Computed values

[r2SCAN meta-GGA] amorphous In-Ga-O with In:Ga = 3:1, Ga atom (bonded to 4 O; 3.11 Å from the defect) at an O vacancy (charge 0; the missing O was bonded to 3 In and 1 Ga; nearest metals In at 1.9 Å, In at 2.2 Å, In at 2.5 Å, Ga at 3.1 Å and Ga at 3.5 Å) (remark: not checked against measurements; a learned potential made the glass; it may ionize in a larger cell; includes a lasting rearrangement of the glass; with the core hole its sign may differ): initial-state Ga 1s binding-energy shift (relative to its element's mean in the defect-free film) = 0.16 eV, initial-state Ga 1s binding-energy shift (relative to the same atom without the defect) = 0.12 eV